{"formula": "the gas-phase reaction ScCl2(NiPr2) → ScCl2 + NiPr2", "xc": "ωB97M-V//PBE0-D3(BJ)", "remark": "not checked against measurements; unsure, as CCSD(T) disagrees", "bond dissociation energy at 298 K (as an enthalpy) [kJ mol⁻¹]": 376.1, "Gibbs energy change on reaction at 298 K and 1 bar [kJ mol⁻¹]": 322, "Gibbs energy change on reaction at 500 K and 1 bar [kJ mol⁻¹]": 282, "Gibbs energy change on reaction at 700 K and 1 bar [kJ mol⁻¹]": 243}
{"formula": "gas-phase reaction MnCp(CO)2(PF3) → MnCp(CO)2 + PF3", "xc": "ωB97M-V//PBE0-D3(BJ)", "remark": "this method missed its lab check; unsure, as CCSD(T) disagrees; a ground state's spin is unsure", "bond dissociation energy at 298 K (as an enthalpy) [kJ mol⁻¹]": 179.2, "Gibbs energy change on reaction at 298 K and 1 bar [kJ mol⁻¹]": 118, "Gibbs energy change on reaction at 500 K and 1 bar [kJ mol⁻¹]": 75, "Gibbs energy change on reaction at 700 K and 1 bar [kJ mol⁻¹]": 33}
{"formula": "gas-phase reaction PMe3 → PMe2 + Me", "xc": "PBE0-D3(BJ)", "bond dissociation energy at 298 K (as an enthalpy) [kJ mol⁻¹]": 300.7, "ΔS_rxn at 298 K and 1 bar [J/(mol K)]": 173}
{"formula": "gas-phase reaction TaOCl3 → TaOCl2 + Cl", "xc": "ωB97M(2)//PBE0-D3(BJ)", "bond dissociation energy at 298 K (as an enthalpy) [kJ mol⁻¹]": 470.1}
{"formula": "gas-phase reaction SnCl3(NH2) → SnCl3 + NH2", "xc": "ωB97M-V//PBE0-D3(BJ)", "remark": "not checked against measurements", "bond dissociation energy at 298 K (as an enthalpy) [kJ mol⁻¹]": 298.6, "Gibbs energy change on reaction at 298 K and 1 bar [kJ mol⁻¹]": 254, "Gibbs energy change on reaction at 500 K and 1 bar [kJ mol⁻¹]": 223, "Gibbs energy change on reaction at 700 K and 1 bar [kJ mol⁻¹]": 192}
{"formula": "gas-phase reaction IrCp(CO)(N2) → IrCp(N2) + CO", "xc": "r²SCAN-D4//PBE0-D3(BJ)", "remark": "not checked against measurements", "bond dissociation energy at 298 K (as an enthalpy) [kJ mol⁻¹]": 284.2}
{"formula": "gas-phase reaction TiF4(C2H4) → TiF4 + C2H4", "xc": "r²SCAN-D4//PBE0-D3(BJ)", "remark": "not checked against measurements; a ligand is only loosely held", "bond dissociation energy at 298 K (as an enthalpy) [kJ mol⁻¹]": 15.1}
{"formula": "gas-phase reaction ZrF4(AsH3) → ZrF4 + AsH3", "xc": "ωB97M(2)//PBE0-D3(BJ)", "remark": "not checked against measurements", "bond dissociation energy at 298 K (as an enthalpy) [kJ mol⁻¹]": 29.9}
{"formula": "gas-phase reaction Co(C2H4)(CO)2(NO) → Co(CO)2(NO) + C2H4", "xc": "ωB97M-V//PBE0-D3(BJ)", "remark": "this method missed its lab check; the functionals disagree widely; spin-contaminated", "bond dissociation energy at 298 K (as an enthalpy) [kJ mol⁻¹]": 86.2, "Gibbs energy change on reaction at 298 K and 1 bar [kJ mol⁻¹]": 37, "Gibbs energy change on reaction at 500 K and 1 bar [kJ mol⁻¹]": 3, "Gibbs energy change on reaction at 700 K and 1 bar [kJ mol⁻¹]": -31}
{"formula": "gas-phase reaction LaCl2(OH) → LaCl2 + OH", "xc": "ωB97M(2)//PBE0-D3(BJ)", "remark": "not checked against measurements", "bond dissociation energy at 298 K (as an enthalpy) [kJ mol⁻¹]": 538.2}
{"formula": "gas-phase reaction Y(NHtBu)3 → Y(NHtBu)2 + NHtBu", "xc": "ωB97M-V//PBE0-D3(BJ)", "remark": "not checked against measurements", "bond dissociation energy at 298 K (as an enthalpy) [kJ mol⁻¹]": 391.2, "Gibbs energy change on reaction at 298 K and 1 bar [kJ mol⁻¹]": 329, "Gibbs energy change on reaction at 500 K and 1 bar [kJ mol⁻¹]": 283, "Gibbs energy change on reaction at 700 K and 1 bar [kJ mol⁻¹]": 238}
{"formula": "gas-phase reaction WCl5(OMe2) → WCl5 + Me2O", "xc": "ωB97M-V//PBE0-D3(BJ)", "remark": "this method missed its lab check; spin-orbit coupling is treated only roughly", "bond dissociation energy at 298 K (as an enthalpy) [kJ mol⁻¹]": 77.4, "Gibbs energy change on reaction at 298 K and 1 bar [kJ mol⁻¹]": 32, "Gibbs energy change on reaction at 500 K and 1 bar [kJ mol⁻¹]": 0.0, "Gibbs energy change on reaction at 700 K and 1 bar [kJ mol⁻¹]": -30}
{"formula": "gas-phase reaction BCl3(C2H4) → BCl3 + C2H4", "xc": "ωB97M(2)//PBE0-D3(BJ)", "remark": "this method missed its lab check; a ligand is only loosely held", "bond dissociation energy at 298 K (as an enthalpy) [kJ mol⁻¹]": 6.0}
{"formula": "gas-phase reaction Te(nPr)2 → Te(nPr) + nPr", "xc": "ωB97M(2)//PBE0-D3(BJ)", "bond dissociation energy at 298 K (as an enthalpy) [kJ mol⁻¹]": 225.4}
{"formula": "the gas-phase reaction ClF3 → ClF2 + F", "xc": "r²SCAN-D4//PBE0-D3(BJ)", "remark": "not checked against measurements", "bond dissociation energy at 298 K (as an enthalpy) [kJ mol⁻¹]": 192.3}
{"formula": "the gas-phase reaction GeH3(NEt2) → GeH3 + NEt2", "xc": "r²SCAN-D4//PBE0-D3(BJ)", "remark": "not checked against measurements", "bond dissociation energy at 298 K (as an enthalpy) [kJ mol⁻¹]": 259.7}